First-principles data

Calculations on B$_{6}$NP$_{5}$ (P$\bar{6}$2m, no. 189) with rVV10 (remark: doubtful: the cell and its end members may not have kept one structure) yield an enthalpy of mixing ΔH$_{mix}$ from the P63/mmc end members BN and BP of 147.2 meV atom⁻¹.